Simulation summary

At the r2SCAN meta-GGA level, Cu2VTe3S (Cm) (remark: doubtful: it includes the strain energy of another functional's geometry) shows an alloy formation enthalpy from the P-42m parent compounds Cu2VS4 and Cu2VTe4 of -13.66 meV/atom.